Calculated properties

formula  system  functional  remark  ¹¹⁵In NQCC (C_Q) [MHz]
amorphous InGaZnO4 of low density (5.24 g/cm³)  In atom (bonded to 6 O; 3.76 Å from the defect) at interstitial H (charge -1; as H on metal; nearest metals In at 1.8 Å, In at 1.9 Å, Zn at 2.8 Å, Zn at 3.0 Å and Zn at 3.3 Å)  HSE06 on r2SCAN geometries  such values missed their lab check, which had only other elements; a learned potential made the glass; usually not the lowest form at this charge; includes a lasting rearrangement of the glass; the sign means little, as η is near 1  -127